{"compound": "4H-SiC", "space_group": "P63mc", "system": "B on Si's site next to Sc on Si's site, in its lowest form at each charge", "method": "hybrid DFT (HSE06)", "remark": "its two charges lie on unlike sites or axes; not checked against measurements", "thermodynamic transition level ε(0/-1) relative to the valence band maximum at a hydrostatic volumetric strain of -1.5% [eV]": 0.926, "thermodynamic transition level ε(0/-1) relative to the valence band maximum at a hydrostatic volumetric strain of +1.5% [eV]": 0.807, "(0/-1) charge transition level above the VBM at -2% biaxial strain in the (001) plane [eV]": 1.121, "(0/-1) charge transition level above the VBM at +2% biaxial strain in the (001) plane [eV]": 0.539, "thermodynamic transition level (0/-1) relative to the valence band maximum, uniaxial stress along [100] giving -1% strain, energetically preferred orientation [eV]": 0.987, "thermodynamic transition level (0/-1) relative to the valence band maximum, uniaxial stress along [100] giving +1% strain, energetically preferred orientation [eV]": 0.870}
{"compound": "2H-aluminum nitride", "system": "substitutional beryllium impurity at the aluminum site complexed with a substitutional lithium impurity at the aluminum site, in its lowest form at each charge", "method": "hybrid DFT (HSE06)", "remark": "the pair may not be bound; not checked against measurements", "thermodynamic transition level ε(-1/-2) relative to the valence band maximum at a hydrostatic volumetric strain of -1.5% [eV]": 1.593, "thermodynamic transition level ε(-1/-2) relative to the valence band maximum at a hydrostatic volumetric strain of +1.5% [eV]": 1.580, "(-1/-2) charge transition level above the VBM at -2% biaxial strain in the (001) plane [eV]": 1.722, "(-1/-2) charge transition level above the VBM at +2% biaxial strain in the (001) plane [eV]": 1.420, "thermodynamic transition level (-1/-2) relative to the valence band maximum, uniaxial stress along [100] giving -1% strain, energetically preferred orientation [eV]": 1.619, "thermodynamic transition level (-1/-2) relative to the valence band maximum, uniaxial stress along [100] giving +1% strain, energetically preferred orientation [eV]": 1.564}
{"compound": "c-boron nitride", "system": "substitutional magnesium impurity at the boron site complexed with the hydrogen interstitial, in its lowest form at each charge", "method": "hybrid DFT (HSE06)", "remark": "a charge isn't stable at this strain; not checked against measurements", "thermodynamic transition level ε(+1/0) relative to the valence band maximum at a hydrostatic volumetric strain of -1.5% [eV]": -0.023, "thermodynamic transition level ε(+1/0) relative to the valence band maximum at a hydrostatic volumetric strain of +1.5% [eV]": -0.021, "charge transition level ε(+1/0) relative to the VBM at -2% biaxial strain in the (001) plane, most favorable defect orientation [eV]": -0.077, "charge transition level ε(+1/0) relative to the VBM at +2% biaxial strain in the (001) plane, most favorable defect orientation [eV]": -0.148, "thermodynamic transition level (+1/0) relative to the valence band maximum, uniaxial stress along [110] giving -1% strain, energetically preferred orientation [eV]": -0.076, "thermodynamic transition level (+1/0) relative to the valence band maximum, uniaxial stress along [110] giving +1% strain, energetically preferred orientation [eV]": -0.049}
{"compound": "beta-gallium(III) oxide", "space_group": "C2/m", "system": "substitutional hafnium impurity at the gallium site complexed with a substitutional nitrogen impurity at the oxygen site, in its lowest form at each charge", "method": "hybrid DFT (HSE06)", "remark": "the pair may not be bound; the supercell may bias an open shell's anisotropy; its two charges lie on unlike sites or axes; not checked against measurements", "thermodynamic transition level ε(+1/0) relative to the valence band maximum at a hydrostatic volumetric strain of -1.5% [eV]": 1.706, "thermodynamic transition level ε(+1/0) relative to the valence band maximum at a hydrostatic volumetric strain of +1.5% [eV]": 1.696, "(+1/0) charge transition level above the VBM at -2% biaxial strain in the (001) plane [eV]": 1.646, "(+1/0) charge transition level above the VBM at +2% biaxial strain in the (001) plane [eV]": 1.674, "thermodynamic transition level ε(+1/0) relative to the valence band maximum, uniaxial stress along [100] giving -1% strain [eV]": 1.688, "thermodynamic transition level ε(+1/0) relative to the valence band maximum, uniaxial stress along [100] giving +1% strain [eV]": 1.711}
{"compound": "bixbyite yttria", "system": "substitutional hafnium impurity at the yttrium site complexed with a vacant oxygen site, in its lowest form at each charge", "method": "hybrid DFT (HSE06)", "remark": "the supercell may bias an open shell's anisotropy; not checked against measurements", "thermodynamic transition level ε(+1/0) relative to the valence band maximum at a hydrostatic volumetric strain of -1.5% [eV]": 5.089, "thermodynamic transition level ε(+1/0) relative to the valence band maximum at a hydrostatic volumetric strain of +1.5% [eV]": 5.044, "charge transition level ε(+1/0) relative to the VBM at -2% biaxial strain in the (001) plane, most favorable defect orientation [eV]": 5.056, "charge transition level ε(+1/0) relative to the VBM at +2% biaxial strain in the (001) plane, most favorable defect orientation [eV]": 4.994, "thermodynamic transition level (+1/0) relative to the valence band maximum, uniaxial stress along [110] giving -1% strain, energetically preferred orientation [eV]": 5.062, "thermodynamic transition level (+1/0) relative to the valence band maximum, uniaxial stress along [110] giving +1% strain, energetically preferred orientation [eV]": 5.051}
{"compound": "alpha-Al2O3", "space_group": "R-3c", "system": "Mg on Al's site next to Zr on Al's site, in its lowest form at each charge", "method": "hybrid DFT (HSE06)", "remark": "the supercell may bias an open shell's anisotropy; not checked against measurements", "thermodynamic transition level ε(0/-1) relative to the valence band maximum at a hydrostatic volumetric strain of -1.5% [eV]": 6.637, "thermodynamic transition level ε(0/-1) relative to the valence band maximum at a hydrostatic volumetric strain of +1.5% [eV]": 6.520, "(0/-1) charge transition level above the VBM at -2% biaxial strain in the (001) plane [eV]": 6.635, "(0/-1) charge transition level above the VBM at +2% biaxial strain in the (001) plane [eV]": 6.285, "thermodynamic transition level (0/-1) relative to the valence band maximum, uniaxial stress along [100] giving -1% strain, energetically preferred orientation [eV]": 6.585, "thermodynamic transition level (0/-1) relative to the valence band maximum, uniaxial stress along [100] giving +1% strain, energetically preferred orientation [eV]": 6.518}
{"compound": "diamond-cubic germanium", "system": "substitutional aluminum atom complexed with a substitutional sulfur atom, in its lowest form at each charge", "method": "hybrid DFT (HSE06)", "thermodynamic transition level ε(0/-1) relative to the valence band maximum at a hydrostatic volumetric strain of -1.5% [eV]": 0.624, "thermodynamic transition level ε(0/-1) relative to the valence band maximum at a hydrostatic volumetric strain of +1.5% [eV]": 0.646, "charge transition level ε(0/-1) relative to the VBM at -2% biaxial strain in the (001) plane, most favorable defect orientation [eV]": 0.468, "thermodynamic transition level (0/-1) relative to the valence band maximum, uniaxial stress along [110] giving -1% strain, energetically preferred orientation [eV]": 0.543, "thermodynamic transition level (0/-1) relative to the valence band maximum, uniaxial stress along [110] giving +1% strain, energetically preferred orientation [eV]": 0.570}
{"compound": "zincblende gallium phosphide", "space_group": "F-43m", "system": "substitutional hafnium impurity at the gallium site, in its lowest form at each charge", "method": "hybrid DFT (HSE06)", "remark": "not checked against measurements", "thermodynamic transition level ε(+1/0) relative to the valence band maximum at a hydrostatic volumetric strain of -1.5% [eV]": 1.537, "thermodynamic transition level ε(+1/0) relative to the valence band maximum at a hydrostatic volumetric strain of +1.5% [eV]": 1.557, "charge transition level ε(+1/0) relative to the VBM at -2% biaxial strain in the (001) plane, most favorable defect orientation [eV]": 1.376, "charge transition level ε(+1/0) relative to the VBM at +2% biaxial strain in the (001) plane, most favorable defect orientation [eV]": 1.357, "thermodynamic transition level (+1/0) relative to the valence band maximum, uniaxial stress along [110] giving -1% strain, energetically preferred orientation [eV]": 1.466, "thermodynamic transition level (+1/0) relative to the valence band maximum, uniaxial stress along [110] giving +1% strain, energetically preferred orientation [eV]": 1.504}